Computed values

Crystal	Space group	Functional	Remark	E_mix (ref. MgCdS2 and MgCdSe2, both P1) [meV per atom]
CdMgSeS	No. 1	HSE06	doubtful: it includes the strain energy of another functional's geometry	-3.201